First-principles data

gaseous Ti(OMe)⁺, triplet, cation of: methoxotitanium by ωB97M-V//ωB97X-D3(BJ) (remark: the singlet is spin-contaminated, so the true gap is probably about twice this) -> singlet–triplet electronic energy gap (ES − ET) 0.35 eV
gaseous Co(allyl)(CO), name: (allyl)(carbonyl)cobalt by r2SCAN-D4//ωB97X-D3(BJ) (remark: the singlet is spin-contaminated, so the true gap is probably about twice this) -> singlet–triplet electronic energy gap (ES − ET) 0.35 eV
gaseous TiCl2(OEt)⁻, triplet, anion of: dichloro(ethoxo)titanium by B2GP-PLYP-D3(BJ)//ωB97X-D3(BJ) (remark: the singlet is spin-contaminated, so the true gap may differ much) -> singlet–triplet electronic energy gap (ES − ET) 0.26 eV
gaseous Ru(acac)(cod)⁺, triplet, cation of: (acetylacetonato)(1,5-cyclooctadiene)ruthenium by B2GP-PLYP-D3(BJ)//ωB97X-D3(BJ) -> singlet–triplet electronic energy gap (ES − ET) 0.29 eV
gaseous BiO⁻, triplet, anion of: bismuth monoxide by r2SCAN-D4//ωB97X-D3(BJ) (remark: the singlet is spin-contaminated, so the true gap is probably about twice this) -> singlet–triplet electronic energy gap (ES − ET) 0.22 eV
gaseous TaH2Cl2⁻, triplet, anion of: dichlorodihydridotantalum by ωB97M-V//ωB97X-D3(BJ) (remark: the singlet is spin-contaminated, so the true gap is probably about twice this) -> singlet–triplet electronic energy gap (ES − ET) 0.27 eV
gaseous RhCp(N2), name: (cyclopentadienyl)(dinitrogen)rhodium by r2SCAN-D4//ωB97X-D3(BJ) (remark: the singlet is spin-contaminated, so the true gap may differ much; a ground state's spin is unsure) -> singlet–triplet electronic energy gap (ES − ET) 0.12 eV
gaseous Sn(NH2)⁻, triplet, anion of: amidotin by ωB97M-V//ωB97X-D3(BJ) (remark: the singlet is spin-contaminated, so the true gap is probably about twice this) -> singlet–triplet electronic energy gap (ES − ET) 0.14 eV
gaseous NiOF⁻, triplet, anion of: fluorooxonickel by PBE0-D3(BJ)//ωB97X-D3(BJ) (remark: the singlet is spin-contaminated, so the true gap is probably about twice this) -> singlet–triplet electronic energy gap (ES − ET) 0.49 eV
gaseous V(SiH3)Cl3⁺, triplet, rearranged, cation of: trichloro(silyl)vanadium by PBE0-D3(BJ)//ωB97X-D3(BJ) (remark: the singlet is spin-contaminated, so the true gap is probably about twice this) -> singlet–triplet electronic energy gap (ES − ET) 0.35 eV
gaseous MoCl(CO)5⁺, triplet, cation of: pentacarbonylchloromolybdenum by ωB97M-V//ωB97X-D3(BJ) (remark: the singlet is spin-contaminated, so the true gap is probably about twice this) -> singlet–triplet electronic energy gap (ES − ET) 0.24 eV
gaseous RhCl(CO), name: carbonylchlororhodium by ωB97M-V//ωB97X-D3(BJ) (remark: the singlet is spin-contaminated, so the true gap may differ much; a ground state's spin is unsure) -> singlet–triplet electronic energy gap (ES − ET) 0.13 eV